We ran r2SCAN on B at a vacancy trap on the N sublattice of titanium aluminum nitride TiAlN2 in I41/amd, tetragonal (B coordinated by 3 Ti and 3 Al) (remark: not checked against measurements) and found that its binding energy of interstitial boron to the vacancy excluding ZPE (positive for attraction) is 6.20 eV and its E_bind(B_i–vacancy) incl. ZPE (attraction positive) is 6.21 eV.

When the reaction InMe3 → InMe2* + Me* (dissociative adsorption) on Ru(0001) with O adatoms occupying one in four hcp hollows in a (2×2) array (in-plane supercell area 1.01 nm²) is calculated with r2SCAN+rVV10 (remark: this method missed its lab check on barriers; a barrierless path may exist; a higher saddle may lie on the way; the saddle covers only a later part of the step; the saddle covers only part of the step; the saddle may be that of another motion), the backward reaction barrier is 0.16 eV.

We ran HSE06//r2SCAN+rVV10 on the removal of one surface atom as H2O(g) on rearranged form of amorphous SiO2 with free OH, after adsorbing 5.5 HF per nm² (1.45 nm² cell) (remark: not checked against measurements; a rebuilt layer, which a real surface needn't reach; an upper bound; one patch of a glass that a learned potential made) and found that its energy required for removal at the least strongly held site found, any ligands being taken from the surface is 0.39 eV.

When the reaction In-O + H2 → In-H + H-O of one molecule with one In-O bond in amorphous-phase InGaZnO4 (one reaction site selected for a low transition state, bond length 2.09 Å, 5 O on the attacked In, 1 Zn and 2 In on the leaving O, angles to that bond at O of 93° and 132°) is calculated with r2SCAN+rVV10 (remark: this method missed its lab check on reaction energies; a learned potential made the glass; other bonds change too; the search is unsure in glasses with a metal; reducing the cations instead may be far more favourable; includes a lasting rearrangement of the glass), the net reaction energy E_rxn (reference: molecule in vacuum and empty glass matrix, negative values favorable) is 0.10 eV.

We ran r2SCAN+rVV10 on the reaction O-H* + TiCl4 → O-TiCl3* + HCl (first ligand exchange) on hydroxylated rutile SnO2(110) with 4.7 terminal OH and 4.7 bridging OH per nm² (in-plane supercell area 1.29 nm²) (remark: not checked against measurements; includes a rearrangement after desorption; sensitive to the slab's thickness) and found that its desorption energy E_des (gaseous product) is 0.01 eV.

When Ca-Si co-doped wurtzite AlN with 16.7% Ca and 16.7% Si on the cation sites ((0001)-oriented film at 0% biaxial strain, single Al32Ca8Si8N48 special quasirandom structure, lowest unconstrained polarization-switching path found for 48 formula units) is calculated with r2SCAN+rVV10, the volume per cation site (TS) is 22.52 Å³, the lattice parameter ratio c/a of the transition-state structure is 1.617 and the calculated electronic band gap (at the transition state) is 2.79 eV.

When an Os_Ti center in rutile TiO2 (charge +3, spin 1/2, about D2h symmetry, nucleus: O with 1 Os at 1.88 Å and 2 Ti at 2.07 to 2.09 Å, 1.88 Å from the atom with the most spin, mean of 4 alike) is calculated with HSE06, the p-projected spin magnetization within the atom's PAW sphere is 0.053 electrons.

We ran r2SCAN on a Zn atom (bonded to 4 O; 2.61 Å from the defect) at interstitial H (charge +1; as a hydroxyl; nearest metals Zn at 2.4 Å, Zn at 2.5 Å, Zn at 2.6 Å, In at 2.7 Å and Zn at 3.0 Å) in amorphous In-Zn oxide (In:Zn = 1:2) (remark: not checked against measurements; a learned potential made the glass; without the cell's charged background, about 0.2 eV higher per unit of positive charge; with the core hole its sign may differ) and found that its initial-state Zn 1s binding energy relative to the average for zinc in the defect-free film is 0.18 eV and its Zn 1s binding energy shift without final-state effects, relative to the same atom in the absence of the defect is 0.15 eV.